First-principles data

DD-PBE0 on HSE06 geometries predicts that N_O in c-In2O3 (charge +2, spin 1/2, about C1 symmetry, nucleus: In with 5 O at 2.11 to 2.23 Å and 1 N at 2.32 Å, 2.32 Å from the atom with the most spin) (remark: the isotropic part lacks core polarization) has an isotropic hyperfine coupling constant a_iso for ¹¹⁵In of -97.8 MHz and an axial component of the ¹¹⁵In hyperfine tensor, (A∥ − a_iso)/2 of 2.67 MHz.